Calculated properties

ordered CdS0.25Se0.25Te0.5 (I-42m), As on the Se site (As_{Se}), 1 in every 4 substituted by PBEsol+D3(BJ) (remark: doubtful: the moment doesn't fit the electron count, so bands are partly filled on this k-mesh) => net magnetic moment of the simulation cell (spin only) 0.838 μB, highest spin moment of any atom 0.148 μB
tetragonal Rh$_{12}$CoNi$_{3}$ (P4/mmm), point defect Ir$_{Rh}$ (site 1 of 5), x_Ir = 8.33% by HSE06 (remark: doubtful) => net magnetic moment of the simulation cell (spin only) 14.03 μB
monoclinic PbCd$_{3}$Se$_{2}$Te$_{2}$ (Cm), point defect P$_{Se}$ (4-fold site), 1 out of 8 by N12 (remark: doubtful) => net magnetic moment of the simulation cell (spin only) 0.333 μB, highest spin moment of any atom 0.039 μB
rhombohedral CdMnBr$_{4}$ (R-3m), point defect Fe$_{Mn}$, 1 out of 4 by DD-RSH-CAM => net magnetic moment of the simulation cell (spin only) 19 μB, highest spin moment of any atom 4.679 μB
monoclinic ReI$_{3}$ (P2$_{1}$/m), point defect W$_{Re}$ (7-fold site), 1 out of 6 by LDA => net magnetic moment of the simulation cell (spin only) 0.923 μB, highest spin moment of any atom 0.245 μB
aluminum manganese tungsten oxide Al2MnWO8 (Cmmm, no. 65), Cd_Al defect, 1 in every 4 substituted by PBEsol+SOC => net magnetic moment of the simulation cell (spin only) 4.997 μB, highest spin moment of any atom 2.615 μB, maximum absolute local orbital moment 0.019 μB
hexagonal Fe$_{3}$Sn$_{2}$Ge (P6/mmm), point defect In$_{Ge}$, 1 out of 6 by WC (remark: not the ground state; doubtful) => net magnetic moment of the simulation cell (spin only) 33.03 μB
orthorhombic Ta$_{2}$MoVS$_{8}$ (Pmm2), neutral point defect S$_{Ta}$ (site 1 of 2), calculated in a cell of 24 atoms by HSEsol => net magnetic moment of the simulation cell (spin only) 4.465 μB, highest spin moment of any atom 1.469 μB
monoclinic MgZnO$_{2}$ (P2/m), point defect N$_{O}$ (next to 4 Mg and 2 Zn), 1 out of 16 by r²SCAN+D3(BJ) => net magnetic moment of the simulation cell (spin only) 1 μB, highest spin moment of any atom 0.474 μB
grattarolaite (Fe$_{3}$PO$_{7}$), point defect F$_{O}$ (3-fold site), x_F = 14.3% by HSE06 (remark: not the ground state) => net magnetic moment of the simulation cell (spin only) 14 μB, highest spin moment of any atom 3.771 μB
Pb3SSeTe (P3m1, no. 156), Bi_Se defect (site 2 of 2), 1 in every 6 substituted by r2SCAN (remark: doubtful) => net magnetic moment of the simulation cell (spin only) 0.250 μB, highest spin moment of any atom 0.074 μB
monoclinic Na$_{2}$NiPbO$_{4}$ (P2/m), point defect F$_{O}$ (next to 3 Na, 2 Ni and 1 Pb), x_F = 25% by optB86b-vdW => net magnetic moment of the simulation cell (spin only) 0.926 μB, highest spin moment of any atom 0.310 μB